Q: What does DFT (r2SCAN) give for Ag on Si's site in 4H-SiC (P63mc) (on the hexagonal site of Si, net spin 3 μB at charge 0 and 2 μB at charge -1) (remark: the spin is unsure; such values missed their lab check)?
A: The lattice relaxation energy in charge state 0, starting from the relaxed structure of charge state -1 is 0.24 eV, the electron–phonon coupling strength (Huang–Rhys factor) in charge state 0, from the geometry of charge state -1 is 3.7, the effective vibrational quantum ħΩ at charge 0 along the generalized coordinate Q between charge states 0 and -1 is 51 meV, the lattice relaxation energy in charge state -1, starting from the relaxed structure of charge state 0 is 0.25 eV, the electron–phonon coupling strength (Huang–Rhys factor) in charge state -1, from the geometry of charge state 0 is 3.7 and the effective vibrational quantum ħΩ at charge -1 along the generalized coordinate Q between charge states 0 and -1 is 53 meV.

Q: What does PBEsol ΔSCF on r²SCAN geometries give for Cl on O's site next to a vacancy of Al in α-Al2O3 (R-3c) (charge -2, atom: Cl with 3 Al at 2.17 to 2.31 Å and 7 O at 2.69 to 2.78 Å, part of the defect) (remark: such values missed their lab check, which had only other elements)?
A: The Cl 2p BE shift referenced to the chlorine-on-oxygen defect with charge +1 is -2.42 eV.

Q: What does hybrid DFT (HSE06) give for polar orthorhombic (Pca21) Hf0.5Zr0.5O2 with Sc on 6.25% of the cation sites and compensating vacancies on 1.56% of the O sites (stress-free, one quasi-random Hf15Zr15Sc2O63 cell) (remark: not checked against measurements)?
A: The cell parameter a is 5.247 Å, the b-axis lattice constant is 5.046 Å and the c-axis length is 5.082 Å.

Task: estimate the optB88-vdW//rev-vdW-DF2 result for a (021) slab of zirconium disilicide (No. 63) (outer planes as cut: Zr/Zr/Si/Si at depths of 0.0/0.3/0.9/1.3 Å, axes: 3.7 × 14.8 × 3.7 Å) (remark: not checked against measurements).
Answer: specific surface energy (at mid-range chemical potentials) 2.50 J m⁻²

Q: What does HSE06 ΔSCF on r²SCAN+rVV10 geometries give for an N atom (in a molecule with no bond to the surface; bonded to H, C and Si; accepting an H bond from O) of intact adsorbed SiH2(NHtBu)2 on amorphous SiO2 surface with OH at an areal density of 4.1 nm⁻² (areal coverage of 0.69 per square nanometer) (remark: not checked against measurements; one small patch, and a learned potential made the glass; the surface is metastable, as it has a lower form)?
A: The core-level N 1s binding-energy shift (relative to N bonded to H, C and Si in gaseous SiH2(NHtBu)2) is 0.43 eV.

Q: What does DFT (r2SCAN) give for RuAl (Pm-3m) (in compression along [100], other stresses relaxed)?
A: The minimum phonon frequency over q-points commensurate with a small supercell at a compressive strain of 14% (excluding acoustic modes at Γ, imaginary given as negative) is 2.55 THz and the minimum phonon frequency over q-points commensurate with a small supercell at a compressive strain of 16% (excluding acoustic modes at Γ, imaginary given as negative) is 1.94 THz.

Q: What does ωB97M-V//ωB97X-D3(BJ) give for gaseous GaMe2(OH) (name: hydroxodimethylgallium)?
A: The energy of the relaxed cation relative to the cation at the neutral geometry is -0.79 eV.

Task: estimate the optB88-vdW//r²SCAN+rVV10 result for the reaction [CH3O3S]* + HfCl4 → Cl* + [CH3O3S]HfCl3 at a full inhibitor layer of methanesulfonic acid (bound by MeSO3H + NH2* → CH3SO3* + NH3; 3.4 per nm²) on a-Si3N4 slab terminated by NH2 (4.3 nm⁻²) and NH (4.3 nm⁻²) (surface cell area 1.16 nm²) (remark: not checked against measurements; its edge-sharing tetrahedra may be unusually reactive; one patch of a glass that a learned potential made; the slab has a lower form).
Answer: final-state energy with products adsorbed, relative to reactants at infinite separation -0.58 eV and overall reaction energy, separated reactants to separated products 0.52 eV